Crystal  Case  Theory  Remark  Clean-wall barrier for an equal wall area [eV]
La-doped 180° (010) domain wall (La on the Hf site) in the polar orthorhombic Pca2_1 phase of HfO2  with the tetragonal pattern reversed and the polar layers in register, which is locally Pbca, at -2% biaxial strain across the polar axis, charge -1, defect at (0, 0, 0) of the non-polar parent's cell, one defect per 52 Å² of wall, wall moving with oxygen crossing the cation plane  r2SCAN on r2SCAN+rVV10 geometries  not checked against measurements  0.758
Ga-doped tetragonal PbTiO3 (Ga on the Ti site at a head-to-tail 90° (101) domain wall)  defect at (0.5, 0.5, 0.5) in the nonpolar prototype cell, charge -1, areal density on the wall of 1 per 89 Å²  r2SCAN on r2SCAN+rVV10 geometries  not checked against measurements; a lower bound  0.047
Y_Hf + V_O complex at the (100)-plane 180° domain wall in Pca2₁ orthorhombic HfO2  reversed tetragonal distortion with in-register polar layers, q = +1, complex at (0, 0, 0) and (-0.25, -0.25, -0.25) of the nonpolar parent cell, 3-coordinated O site, 51 Å² of wall per defect, wall motion via oxygen crossing the cation plane  r2SCAN on r2SCAN+rVV10 geometries  not checked against measurements  0.090